First-principles data

Calculations on a half-Heusler CoMnSb(110) slab in F-43m (6.2 Å thin film) with PBE yield a WF of 4.36 eV.

With PBEsol, we obtain for a neutral Ba monovacancy (V(Ba)) in hexagonal BaKNa4 in P-6m2 (36 atoms/cell) a mean outward NN displacement Δr around the defect of 0.012 Å and a displacement d_max of the most displaced host atom of 0.268 Å.

Calculations on a sheet of Cr2ICl2Br3 with r2SCAN (remark: doubtful) yield a directional harmonic mean hole mass ⟨1/m_h*⟩⁻¹ of 6.024 m_e.

Calculations on Fe substituting for Ru in RuPd2NiGe2 in P-4m2 (1 in 4) with r2SCAN (remark: doubtful: it includes the strain energy of another functional's geometry) yield a ΔE_sub of -0.13 eV.

Calculations on Co substituting for Ru in Ru in Fm-3m (1 in 27) with PBE yield a lattice parameter along the a axis of 3.798 Å, a doped-site bond distance d_avg, averaged over the 12 nearest neighbours of 2.679 Å and a relative variation of the volume per atom of -0.756 %.

Calculations on a monoclinic AgAu2Pt3(100) slab in C2 (7.0 Å thin film) with PBEsol yield a WF of 5.65 eV.

With PBE, we obtain for a neutral N monovacancy (V(N)) (next to 2 Mo and 4 W) in orthorhombic ordered W0.5Mo0.5N in Pmm2 (supercell size: 32 atoms, reference: pure elements) (remark: doubtful: it includes the strain energy of another functional's geometry) an energy of formation of -0.04 eV.

Calculations on I substituting for Te (next to 3 Bi and 3 Sn) in SnBiSbTe4 in R3m (1 in 16) with rev-vdW-DF2 yield a lattice parameter along the a axis of 4.444 Å, a unit-cell parameter c of 41.48 Å, a doped-site bond distance d_avg, averaged over the 6 nearest neighbours of 3.348 Å and a relative variation of the volume per atom of 1.290 %.

Calculations on a monoclinic ordered Ga0.8Al0.2As(010) slab in Cm (4.1 Å thin film) with PBE yield a mean nearest-neighbour distance of 2.434 Å, a film thickness t from the outermost nuclear positions of 2.560 Å and a separation of the closest pair of atoms of 2.423 Å.

With PET-OMat-S (machine-learned potential), we obtain for Na3LiBrCl3 in R3m a bulk elastic modulus of 17 GPa.

With PBEsol, we obtain for an orthorhombic ordered Sc0.6In0.2Al0.2N(010) slab in Imm2 (6.7 Å thin film) a γ_surf of 1.13 J m-2.

With optB88-vdW, we obtain for a neutral S interstitial in Sb6SSe4Te4 in Cm (30-atom cell) a calculated widest gap in the density of states around E_F of 0.236 eV and a calculated energy gap between occupied and unoccupied states of 0.236 eV.